Within r2SCAN meta-GGA, one excess Pd atom in ZrN [#225] (occupying a N site after displacing its N atom) is found to have a Bader charge on Pd of -1.22 e, a local magnetic moment on Pd of 0 μ_B, a defect relaxation volume of 25.3 Å³, a shortest Pd-N interatomic distance of 2.02 Å and a shortest Pd-Zr interatomic distance of 2.44 Å. Within r2SCAN meta-GGA, vacancy-mediated Pd diffusion in ZrSi2 [#63] (substitutional on the Zr site, bound to V_Zr, lattice parameters c < a < b) is found to have a Bader charge of Pd in the lowest-energy configuration of -0.78 e, a Pd magnetic moment in the lowest-energy configuration of 0 μ_B, a ground-state relaxation volume of -8.5 Å³ and a nearest palladium-silicon separation in the lowest-energy state of 2.36 Å.